amorphous InGaZnO4 generated with a cooling rate of 270 K/ps, Zn atom (neighbours O at 1.98, 2.05, 2.09 and 2.33 Å; H at 1.74 Å; nearest metal In at 3.10 Å; 1.74 Å from the defect) at interstitial H (charge -1; as H on metal; nearest metals Zn at 1.7 Å, In at 2.0 Å, Zn at 2.1 Å, Ga at 2.7 Å and Ga at 3.4 Å)
functional: HSE06 ΔSCF on r²SCAN geometries
remark: not checked against measurements; a learned potential made the glass; usually not the lowest form at this charge; without the cell's charged background, about 0.2 eV higher per unit of positive charge
Zn 2p binding energy relative to the average for zinc in the defect-free film: 0.23 eV